Computed values

HSE06 hybrid DFT gives a Co-for-Y substitution in cubic Y₂O₃ (charge -2, spin 1, on the Y site with 6 O at a mean 2.28 Å, about C1 symmetry, nucleus: Y with 6 O at 2.21 to 2.36 Å, 3.26 Å from the atom with the most spin) a net spin on the atom (in its Voronoi cell) of -0.037 electrons, a net s spin on the atom (in its PAW sphere) of -0.002 electrons, a net p spin on the atom (in its PAW sphere) of -0.008 electrons, a net d spin on the atom (in its PAW sphere) of -0.019 electrons and a net f spin on the atom (in its PAW sphere) of -0.002 electrons.

r2SCAN on HSE06 geometries predicts that Ni on B's site in BN [F-43m] (charge 0, spin 3/2, about Td symmetry, nucleus: Ni with 4 N at 1.79 Å, part of the defect and with the most spin) has a net spin on the atom (in its Voronoi cell) of 1.707 electrons.

r2SCAN on HSE06 geometries predicts that an In-for-Sn substitution adjacent to an In-for-Sn substitution in cassiterite (SnO₂) (charge -1, spin 1/2, about Cs symmetry, nucleus: Sn with 6 O at 2.03 to 2.09 Å, 3.71 Å from the atom with the most spin) has a net spin on the atom (in its Voronoi cell) of -0.001 electrons.

DD-PBE0 on HSE06 geometries predicts that an Ag-for-Hf substitution in monoclinic HfO₂ [P2₁/c] (charge 0, spin 1/2, about C1 symmetry, nucleus: Hf with 7 O at 2.07 to 2.16 Å, 2.07 Å from the atom with the most spin) has a net spin on the atom (in its Voronoi cell) of -0.016 electrons.